According to r2SCAN+rVV10, one Fe atom on free-standing monolayer 1T-HfS2 with two S vacancies, one in each face and as close as they can be (at the transition state for passing through) has a distance from the sheet's mid-plane of 0.06 Å, a Bader charge of Fe of -0.33 e and a net spin moment of 2 μB.
According to r2SCAN+rVV10, one Si atom on free-standing monolayer hexagonal BN containing one divacancy (as landed) has a distance from the sheet's mid-plane of 1.01 Å, a Bader charge of Si of 1.48 e, a magnetic moment in the PAW sphere of Si of 0.00 μB, a shortest distance from the guest Si to the sheet's N of 1.76 Å, a largest displacement of an atom of the sheet of 0.60 Å and a net spin moment of 0.00 μB.